Computed values

Task: estimate the the Bethe-Salpeter equation (on r2SCAN's bands) result for monoclinic CuHgAlBr₆ (C2).
Answer: BSE binding energy of the lowest singlet exciton 0.706 eV and exciton singlet–triplet splitting 55.0 meV

Q: What does the Bethe-Salpeter equation (on r2SCAN's bands) give for monoclinic Li₃Ge₄Cl₁₁ (C2)?
A: The BSE binding energy of the lowest singlet exciton is 0.655 eV, the energy offset ΔE of the lowest optically bright exciton from the lowest singlet state is 0.000 meV, the offset above S1 of the lowest singlet exciton that is not optically dark is 0.000 meV, the total oscillator strength f_tot of the first bright exciton is 3.38 per nm³, the first bright exciton's oscillator strength in its most strongly absorbed polarisation is 10.1 per nm³ and the exciton singlet–triplet splitting is 439.2 meV.

Q: What does the Bethe-Salpeter equation (on r2SCAN's bands) give for hexagonal HgXe₃ (P6₃/mmc)?
A: The BSE binding energy of the lowest singlet exciton is 1.421 eV, the energy offset ΔE of the lowest optically bright exciton from the lowest singlet state is 0.000 meV, the total oscillator strength f_tot of the first bright exciton is 7.03 per nm³ and the exciton singlet–triplet splitting is 1453.5 meV.

Q: What does the Bethe-Salpeter equation (on r2SCAN's bands) give for trigonal BeHCO (P-3m1)?
A: The BSE binding energy of the lowest singlet exciton is 0.432 eV and the exciton singlet–triplet splitting is 12.3 meV.

Q: What does the Bethe-Salpeter equation (on r2SCAN's bands) give for trigonal CsGeVO₄ (P3m1) (gap: G0W0)?
A: The BSE binding energy of the lowest singlet exciton is 1.167 eV, the energy offset ΔE of the lowest optically bright exciton from the lowest singlet state is 0.000 meV, the offset above S1 of the lowest singlet exciton that is not optically dark is 0.000 meV, the total oscillator strength f_tot of the first bright exciton is 0.59 per nm³, the first bright exciton's oscillator strength in its most strongly absorbed polarisation is 0.9 per nm³ and the exciton singlet–triplet splitting is 149.4 meV.

Q: What does the Bethe-Salpeter equation (on r2SCAN's bands) give for monoclinic SnGeOF₂ (C2/m)?
A: The BSE binding energy of the lowest singlet exciton is 0.431 eV, the energy offset ΔE of the lowest optically bright exciton from the lowest singlet state is 80 meV, the offset above S1 of the lowest singlet exciton that is not optically dark is 80 meV and the exciton singlet–triplet splitting is 554.4 meV.

Task: estimate the the Bethe-Salpeter equation (on r2SCAN's bands) result for Cs2KInCl6 (Fm-3m).
Answer: BSE binding energy of the lowest singlet exciton 1.527 eV, offset of the lowest optically bright exciton above S1 424 meV, total oscillator strength f_tot of the first bright exciton 1.47 per nm³, first bright exciton's oscillator strength in its most strongly absorbed polarisation 1.5 per nm³ and exciton singlet–triplet splitting 208.9 meV

Q: What does the Bethe-Salpeter equation (on r2SCAN's bands) give for α-ZrNCl (Pmmn) (gap: G0W0)?
A: The BSE binding energy of the lowest singlet exciton is 0.381 eV, the energy offset ΔE of the lowest optically bright exciton from the lowest singlet state is 0.000 meV, the total oscillator strength f_tot of the first bright exciton is 0.63 per nm³ and the exciton singlet–triplet splitting is 22.0 meV.

Task: estimate the the Bethe-Salpeter equation (on r2SCAN's bands) result for rhombohedral KNaH₂ (R-3m).
Answer: BSE binding energy of the lowest singlet exciton 1.106 eV, energy offset ΔE of the lowest optically bright exciton from the lowest singlet state 0.000 meV, total oscillator strength f_tot of the first bright exciton 11.23 per nm³, first bright exciton's oscillator strength in its most strongly absorbed polarisation 16.8 per nm³ and exciton singlet–triplet splitting 386.9 meV

Task: estimate the the Bethe-Salpeter equation (on r2SCAN's bands) result for rhombohedral BaBC₃N₃ (R-3c) (gap: HSE06).
Answer: BSE binding energy of the lowest singlet exciton 1.195 eV, energy offset ΔE of the lowest optically bright exciton from the lowest singlet state 775 meV, total oscillator strength f_tot of the first bright exciton 2.11 per nm³, first bright exciton's oscillator strength in its most strongly absorbed polarisation 3.2 per nm³ and exciton singlet–triplet splitting 165.5 meV

Q: What does the Bethe-Salpeter equation (on r2SCAN's bands) give for trigonal Ca₂RuBr₆ (P-31m)?
A: The BSE binding energy of the lowest singlet exciton is 1.758 eV and the exciton singlet–triplet splitting is 469.0 meV.

Q: What does the Bethe-Salpeter equation (on r2SCAN's bands) give for hexagonal BaTiSi₃O₉ (P6₃) (gap: G0W0)?
A: The BSE binding energy of the lowest singlet exciton is 1.824 eV, the energy offset ΔE of the lowest optically bright exciton from the lowest singlet state is 188 meV, the offset above S1 of the lowest singlet exciton that is not optically dark is 106 meV, the total oscillator strength f_tot of the first bright exciton is 0.14 per nm³, the first bright exciton's oscillator strength in its most strongly absorbed polarisation is 0.4 per nm³ and the exciton singlet–triplet splitting is 196.2 meV.

Q: What does the Bethe-Salpeter equation (on r2SCAN's bands) give for tetragonal zircon bismuth orthovanadate (I4₁/amd)?
A: The BSE binding energy of the lowest singlet exciton is 0.432 eV, the energy offset ΔE of the lowest optically bright exciton from the lowest singlet state is 0.000 meV, the total oscillator strength f_tot of the first bright exciton is 2.35 per nm³, the first bright exciton's oscillator strength in its most strongly absorbed polarisation is 7.1 per nm³ and the exciton singlet–triplet splitting is 95.3 meV.

Q: What does the Bethe-Salpeter equation (on r2SCAN's bands) give for LiSr2MnH6 (P-3m1)?
A: The BSE binding energy of the lowest singlet exciton is 0.972 eV, the energy offset ΔE of the lowest optically bright exciton from the lowest singlet state is 805 meV, the offset above S1 of the lowest singlet exciton that is not optically dark is 659 meV, the total oscillator strength f_tot of the first bright exciton is 0.17 per nm³, the first bright exciton's oscillator strength in its most strongly absorbed polarisation is 0.3 per nm³ and the exciton singlet–triplet splitting is 382.9 meV.

Q: What does the Bethe-Salpeter equation (on r2SCAN's bands) give for Cs2HfSe2S (Cmcm)?
A: The BSE binding energy of the lowest singlet exciton is 0.567 eV and the exciton singlet–triplet splitting is 83.8 meV.

Task: estimate the the Bethe-Salpeter equation (on r2SCAN's bands) result for orthorhombic GaSnO(BO₃) (Pnma) (gap: G0W0).
Answer: BSE binding energy of the lowest singlet exciton 0.586 eV, energy offset ΔE of the lowest optically bright exciton from the lowest singlet state 198 meV, offset above S1 of the lowest singlet exciton that is not optically dark 198 meV, total oscillator strength f_tot of the first bright exciton 5.11 per nm³, first bright exciton's oscillator strength in its most strongly absorbed polarisation 15.3 per nm³ and exciton singlet–triplet splitting 543.7 meV

Task: estimate the the Bethe-Salpeter equation (on r2SCAN's bands) result for tetragonal Rb₂InBrCl₂ (P4/nmm).
Answer: BSE binding energy of the lowest singlet exciton 0.445 eV and offset above S1 of the lowest singlet exciton that is not optically dark 0.000 meV

Task: estimate the the Bethe-Salpeter equation (on r2SCAN's bands) result for orthorhombic potassium monoxide (Pnma).
Answer: BSE binding energy of the lowest singlet exciton 0.601 eV, energy offset ΔE of the lowest optically bright exciton from the lowest singlet state 178 meV, total oscillator strength f_tot of the first bright exciton 0.92 per nm³ and first bright exciton's oscillator strength in its most strongly absorbed polarisation 2.8 per nm³

Q: What does the Bethe-Salpeter equation (on r2SCAN's bands) give for NaRuBr3 (R-3)?
A: The BSE binding energy of the lowest singlet exciton is 1.252 eV, the energy offset ΔE of the lowest optically bright exciton from the lowest singlet state is 748 meV, the total oscillator strength f_tot of the first bright exciton is 0.19 per nm³, the first bright exciton's oscillator strength in its most strongly absorbed polarisation is 0.6 per nm³ and the exciton singlet–triplet splitting is 431.2 meV.

Task: estimate the the Bethe-Salpeter equation (on r2SCAN's bands) result for rhombohedral indium(III) fluoride (R-3c).
Answer: BSE binding energy of the lowest singlet exciton 1.145 eV, offset of the lowest optically bright exciton above S1 105 meV, total oscillator strength f_tot of the first bright exciton 1.77 per nm³, first bright exciton's oscillator strength in its most strongly absorbed polarisation 2.7 per nm³ and exciton singlet–triplet splitting 248.7 meV

Q: What does the Bethe-Salpeter equation (on r2SCAN's bands) give for Rb2KSbCl6 (Fm-3m)?
A: The BSE binding energy of the lowest singlet exciton is 1.115 eV, the energy offset ΔE of the lowest optically bright exciton from the lowest singlet state is 0.000 meV, the total oscillator strength f_tot of the first bright exciton is 2.87 per nm³, the first bright exciton's oscillator strength in its most strongly absorbed polarisation is 2.9 per nm³ and the exciton singlet–triplet splitting is 1080.5 meV.

Task: estimate the the Bethe-Salpeter equation (on r2SCAN's bands) result for Hg3Ga2S2Br4 (P-1).
Answer: BSE binding energy of the lowest singlet exciton 0.473 eV, energy offset ΔE of the lowest optically bright exciton from the lowest singlet state 0.000 meV, offset above S1 of the lowest singlet exciton that is not optically dark 0.000 meV, total oscillator strength f_tot of the first bright exciton 6.95 per nm³, first bright exciton's oscillator strength in its most strongly absorbed polarisation 20.9 per nm³ and exciton singlet–triplet splitting 543.0 meV

Task: estimate the the Bethe-Salpeter equation (on r2SCAN's bands) result for Li2CeBr6 (P-31m).
Answer: BSE binding energy of the lowest singlet exciton 1.281 eV, energy offset ΔE of the lowest optically bright exciton from the lowest singlet state 256 meV, total oscillator strength f_tot of the first bright exciton 0.27 per nm³ and exciton singlet–triplet splitting 45.4 meV

Task: estimate the the Bethe-Salpeter equation (on r2SCAN's bands) result for rhombohedral KNaHg₂F₆ (R3).
Answer: BSE binding energy of the lowest singlet exciton 0.890 eV and exciton singlet–triplet splitting 226.1 meV

Task: estimate the the Bethe-Salpeter equation (on r2SCAN's bands) result for tetragonal selenium(IV) oxide (P4₁2₁2).
Answer: BSE binding energy of the lowest singlet exciton 0.631 eV, energy offset ΔE of the lowest optically bright exciton from the lowest singlet state 364 meV and exciton singlet–triplet splitting 227.6 meV

Task: estimate the the Bethe-Salpeter equation (on r2SCAN's bands) result for orthorhombic ZrBr₂Cl₂ (Cmmm).
Answer: BSE binding energy of the lowest singlet exciton 0.850 eV, energy offset ΔE of the lowest optically bright exciton from the lowest singlet state 280 meV, total oscillator strength f_tot of the first bright exciton 0.12 per nm³, first bright exciton's oscillator strength in its most strongly absorbed polarisation 0.4 per nm³ and exciton singlet–triplet splitting 32.2 meV

Q: What does the Bethe-Salpeter equation (on r2SCAN's bands) give for cubic Na₁₆PdO₇ (Fm-3m) (gap: G0W0)?
A: The BSE binding energy of the lowest singlet exciton is 0.610 eV, the total oscillator strength f_tot of the first bright exciton is 3.24 per nm³, the first bright exciton's oscillator strength in its most strongly absorbed polarisation is 3.2 per nm³ and the exciton singlet–triplet splitting is 573.5 meV.

Task: estimate the the Bethe-Salpeter equation (on r2SCAN's bands) result for orthorhombic barium zincate (Cmcm).
Answer: BSE binding energy of the lowest singlet exciton 0.451 eV, offset above S1 of the lowest singlet exciton that is not optically dark 288 meV and exciton singlet–triplet splitting 70.2 meV

Q: What does the Bethe-Salpeter equation (on r2SCAN's bands) give for orthorhombic lithium metasilicate (Cmc2₁) (gap: G0W0)?
A: The BSE binding energy of the lowest singlet exciton is 1.239 eV, the energy offset ΔE of the lowest optically bright exciton from the lowest singlet state is 0.000 meV, the offset above S1 of the lowest singlet exciton that is not optically dark is 0.000 meV, the total oscillator strength f_tot of the first bright exciton is 0.57 per nm³, the first bright exciton's oscillator strength in its most strongly absorbed polarisation is 1.7 per nm³ and the exciton singlet–triplet splitting is 237.7 meV.

Task: estimate the the Bethe-Salpeter equation (on r2SCAN's bands) result for tetragonal Rb₂NiH₄ (I4/mmm).
Answer: BSE binding energy of the lowest singlet exciton 1.440 eV, energy offset ΔE of the lowest optically bright exciton from the lowest singlet state 0.000 meV, total oscillator strength f_tot of the first bright exciton 0.29 per nm³, first bright exciton's oscillator strength in its most strongly absorbed polarisation 0.4 per nm³ and exciton singlet–triplet splitting 706.8 meV

Q: What does the Bethe-Salpeter equation (on r2SCAN's bands) give for tetragonal tin tetrafluoride (I4/mmm)?
A: The BSE binding energy of the lowest singlet exciton is 1.350 eV, the energy offset ΔE of the lowest optically bright exciton from the lowest singlet state is 0.000 meV, the total oscillator strength f_tot of the first bright exciton is 1.66 per nm³ and the exciton singlet–triplet splitting is 271.9 meV.

Q: What does the Bethe-Salpeter equation (on r2SCAN's bands) give for orthorhombic Li₂VO₂N (Imm2)?
A: The BSE binding energy of the lowest singlet exciton is 1.305 eV, the energy offset ΔE of the lowest optically bright exciton from the lowest singlet state is 18 meV, the total oscillator strength f_tot of the first bright exciton is 5.10 per nm³ and the exciton singlet–triplet splitting is 79.6 meV.